Within r2SCAN, the (011) face of orthorhombic RuSbTe (Pnma) is found to have a vacuum work function of 4.68 eV. Within r2SCAN, the (221) face of cubic NiZn₃ (Pm3̄m) (NSP calculation) is found to have a vacuum work function of 4.52 eV. As measured, InSb (zincblende, F-43m) has a work function of 4.8 eV (300 K). Within RPBE, the (021) surface of InSb-IV (Cmcm) is found to have a vacuum work function of 4.17 eV. Within r2SCAN, the (101̄4) face of rhombohedral Th₂GeAs (R3̄m) is found to have a vacuum work function of 3.25 eV. Within r2SCAN, the (101) face of orthorhombic ordered Ti₃In₀.₅Ga₀.₅ (Cmmm) is found to have a vacuum work function of 3.84 eV. Within r2SCAN, the (122̄) face of monoclinic Ti₄Os₅Ge (P2₁/m) is found to have a vacuum work function of 4.73 eV. Within r2SCAN, the (111) face of cubic Ge₂Nb₃Te₅ (Pm3̄m) is found to have a vacuum work function of 4.94 eV. Within r2SCAN, the (121) face of orthorhombic Nb₃Ir₂B₄ (Immm) is found to have a vacuum work function of 4.74 eV. Within r2SCAN, the (110) face of tetragonal Sc₃Cu₄Au (P4/mmm) is found to have a vacuum work function of 3.88 eV. Within r2SCAN, the (01-18) surface of Al2Ti5N3 (R-3m) is found to have a vacuum work function of 3.47 eV. The (011) face of monoclinic CoTe₃ (P2₁/c) (NSP calculation) was studied in r²SCAN+rVV10, where its vacuum work function equals 4.66 eV. The (211) face of cubic Pt₉As₈ (Fm3̄m) was studied in r²SCAN+rVV10, where its vacuum work function equals 4.93 eV.